Within PBE0, InAl5As6 in P3m1 is found to have a calculated smallest direct gap of 2.611 eV.
CuAgAs2S2 in Pmn21 (biaxially strained by -1% in the (010) plane) was studied in GGA-PBE, where its volume equals 22 Å³ per atom.